According to PBEsol + Boltzmann transport with a constant mean free path, orthorhombic LuB2C (No. 55) (r2SCAN cell and atomic positions, with b > a > c) (remark: not checked against measurements) has a [ρ(B) − ρ(0)]/ρ(0) (orbital, B ⊥ J, mean of three axes, Bλ = 100 T nm) of 1.4 %, a [ρ(B) − ρ(0)]/ρ(0) (orbital, B ⊥ J, mean of three axes, Bλ = 1000 T nm) of 33 %, a longitudinal orbital MR (three-axis average, field × mean free path = 100 T nm) of 0.69 % and a longitudinal orbital MR (three-axis average, field × mean free path = 1000 T nm) of 20 %. According to r²SCAN+rVV10, Gd,Ti-codoped t-HfO2 (P42/nmc) with 12.5% Gd and 6.25% Ti on the cation sublattice and 3.12% of O sites vacant for charge compensation (zero external stress, random alloy modelled by one Hf26Gd4Ti2O62 SQS) (remark: this method missed its lab check; the polar phase is strongly distorted; the tetragonal cell is distorted, and is tetragonal only on average; nearer to cubic than to tetragonal) has a relative energy with respect to the ferroelectric Pca2_1 phase of -32.4 meV per formula unit. According to r²SCAN+rVV10, the band of the antisymmetric Mo-Cl stretch of Cl bonded to Mo (mixed with the skeletal bend at Mo bonded to three Cl and two N; skeletal bend at Si bonded to four N; one mode per cell) at the reacting site after the step N-MoCl4* + NH3 → N-MoCl3(NH2)* + HCl (earlier: MoCl5 binds at N-H and loses Cl as HCl; one surface proton had also moved) on (0001) surface of β-Si3N4 bearing 6.0 NH2 and 6.0 NH per square nanometer (simulation cell of 1.5 nm²) (remark: the product may have lower forms; less sure, as it couples to atoms that were held) has a contribution of the assigned motion to the band of 64 %. At the B2GP-PLYP-D3(BJ)//ωB97X-D3(BJ) level, gas-phase negative ion formation via e⁻ + WOCl → WCl⁻ + O (remark: not checked against measurements) shows a 0 K thermochemical threshold energy of 6.23 eV. According to HSE06, H interstitial in 4:2:3 (In:Ga:Zn) amorphous In-Ga-Zn oxide (168-atom model no. 5) (remark: a learned potential made the glass; the activation energy is too high, to judge by measurements; the highest saddle's energy is only estimated) has a long-range E_m from the lowest-energy site in the +1 charge state of 1.56 eV. According to transition-state theory on optB88-vdW//r²SCAN+rVV10 (no better than guessing on published processes), the initial uptake of tricarbonyl(trimethylenemethane)ruthenium after the inhibitor butanal (100 Pa; a full layer wherever it stays) on bare TiN(100) versus amorphous SiO2 with 4.1 OH per nm² (precursor at 10 Pa) (remark: r2SCAN+rVV10 missed its lab check on sticking probabilities; first steps on ideal surfaces, not a film's selectivity; one patch of a glass that a learned potential made; the reference surface relaxed to a lower form; the slab has a lower form; this approach missed its lab check on selectivity; uptake on TiN(100) is rough) has a base-10 logarithm of the TiN(100)-to-SiO2 uptake rate ratio at 150 °C of -23.4. According to B3LYP-D4/C-PCM with no outer waters, aqueous [Al(CH3O3S)(H2O)5]²⁺ (octahedral, singlet, ligand bound by 1 sulfuryl O; ligand, in any protonation state: methanesulfonate) has a d(O–H) of the most positively charged hydrogen of 0.973 Å, a zero-point vibrational energy (ZPVE) of 472.5 kJ mol⁻¹ and a number of atoms coordinated to Al of 6. At the ωB97M(2)//PBE0-D3(BJ) level, the gas-phase reaction ZrI4 + HF → ZrFI3 + HI (remark: not checked against measurements; the barrier from the reactants' complex may be much higher) shows a one-step activation enthalpy at 298 K relative to the separated reactants of 15.0 kJ mol⁻¹. According to PBE0-D3(BJ)//ωB97X-D3(BJ), the reactant complex of the gas-phase reaction Mo(cyclo[CH2CHCHCHCHCHCH])(CO)2 + SiH3OH → MoH(cyclo[CH2CHCHCHCHCHCH])(OSiH3)(CO)2 (singlet; second reactant: a molecular model of a lone silanol, in its smallest model; surface modeled: silica) (remark: not checked against measurements) has an enthalpy at 298 K with respect to the infinitely separated reactants of -110.5 kJ mol⁻¹. At the HSE06 (partly with r²SCAN force constants) + T-matrix and Boltzmann transport level, a substitutional copper impurity at the carbon site in 4H-SiC (4H phase, k-type C position, uncharged, 3 unpaired e⁻, defect conc. 1E20/cm3) (remark: the same calculation in r2SCAN missed its lab check; leaves out scattering by the defect's spin or reorientation; from a small supercell, whose images affect the defect strongly) shows a phonon thermal conductivity normal to the c-axis at room temperature of 183 W/mK and a lattice thermal conductivity along the c axis at room temperature of 161 W/mK. At the r2SCAN level, a Ga atom (bonded to 5 O at 1.87 to 2.11 Å) in amorphous In-Ga-O with In:Ga = 1:2 (defect-free, melt-quenched sample 1) (remark: such values missed their lab check; a learned potential made the glass) shows a ⁷¹Ga NMR quadrupolar coupling parameter C_Q of 14.0 MHz and a η (EFG) of 0.38. According to PBE0-D3(BJ)//ωB97X-D3(BJ), the gas-phase dissociative ionization e⁻ + FeCpEt(CO) → FeCpEt + CO⁺ + 2 e⁻ (remark: not checked against measurements; a ground state's spin is unsure) has a 0 K thermochemical threshold energy of 14.70 eV. At the r²SCAN+rVV10//rev-vdW-DF2 level, the surface reaction SiClI2(ads) → SiI2(ads) + Cl(ads) on C49-TiSi2(021) with Si termination (lattice parameters a < c < b) (remark: not checked against measurements; the surface itself rearranges; an adsorbate has partly split) shows a reaction energy with each species adsorbed separately of -0.50 eV. At the r²SCAN with semicore states level, an O atom (bonded to 1 In and 3 Zn at 1.92 to 2.19 Å) in amorphous In-Ga-Zn-O (In:Ga:Zn = 1:1:4) (defect-free, melt-quenched sample 4) (remark: such values missed their lab check; a learned potential made the glass) shows a ¹⁷O quadrupolar coupling constant C_Q of -2.29 MHz. At the RPBE//r²SCAN+rVV10 level, the reaction O-SiCl3* + H2O → O-SiCl2(OH)* + HCl (co-reactant's ligand exchange; following O-H* + SiCl4 → O-SiCl3* + HCl; the grafted Si is bonded to one O of the surface) on amorphous SiO2 with an areal OH density of 4.1 groups/nm² (surface supercell of 1.45 nm²) (remark: r2SCAN+rVV10 missed its lab check on barriers; a higher saddle may lie on the way; one patch of a glass that a learned potential made) shows an activation energy from the adsorbed state of 1.20 eV, a transition-state energy relative to the separated reactants of 0.90 eV and a reverse barrier height with respect to the products in their adsorbed state of 1.00 eV. According to scalar-relativistic PBE0, the isolated neutral Mo–Xe diatomic system (head-on approach along the lowest potential curve found, at the stated c.m. energy) (remark: not checked against measurements) has a distance of closest approach r_0 at E = 1000 eV of 0.713 Å and a distance of closest approach r_0 at E = 3000 eV of 0.511 Å.